We ran DFT (r2SCAN) on AsTeO5 [C2/c] and found that its ρ is 4.60 g/cm3.

When HfCoRhIn [F-43m] is calculated with DFT (r2SCAN), the optical absorption per unit volume of a small spherical particle in water between 400 and 700 nm is 12 μm²/μm³ and the optical absorption per unit volume of a small spherical particle in water between 700 and 1350 nm is 5.4 μm²/μm³.